| crystal | space group | case | method | result |
|---|---|---|---|---|
| PbCd₄S₄Se | R3m | keeping the Cd₄HgS₄Se lattice | HSE06 | average nearest-neighbor distance 2.542 Å; mean bond length between the Pb site and its 4 nearest neighbours 2.774 Å |
| Ta2W3Ti2 | R-3m | on the lattice of Ta2W3Mo2 | r²SCAN | average nearest-neighbor distance 2.749 Å; mean bond length between the Ti site and its 8 nearest neighbours 2.772 Å |
| CuLuSe₂ | Pnma | keeping the ScCuSe₂ lattice | r²SCAN | average nearest-neighbor distance 2.460 Å; mean bond length between the Lu site and its 9 nearest neighbours 2.917 Å |
| zinc-blende BP | F-43m | -3.6% biaxial strain in the (111) plane, other dimensions held | r²SCAN | average nearest-neighbor distance 1.906 Å; d_min(B–first shell) 1.906 Å; maximum first-shell bond length around boron 1.944 Å |
| MoNa₃O₃F₃ | R3 | (0001) in-plane biaxial strain of -4.5%, no out-of-plane cell relaxation | r²SCAN | average nearest-neighbor distance 1.983 Å; d_min(Na–first shell) 2.157 Å; maximum first-shell bond length around sodium 2.366 Å |
| Ag2GeTe3 | Imm2 | on the lattice of Ag2SiTe3 | r²SCAN | average nearest-neighbor distance 2.645 Å; mean bond length between the Ge site and its 4 nearest neighbours 2.638 Å |
| Sb₂SSeTe | P2₁/m | (010) in-plane biaxial strain of +3%, no out-of-plane cell relaxation | r2SCAN+D3(BJ) | average nearest-neighbor distance 2.676 Å; d_min(Sb–first shell) 2.500 Å; maximum first-shell bond length around antimony 3.348 Å |
| NbNi | P4/mmm | on the lattice of NbPt | r²SCAN | average nearest-neighbor distance 2.804 Å; mean bond length between the Ni site and its 12 nearest neighbours 2.838 Å |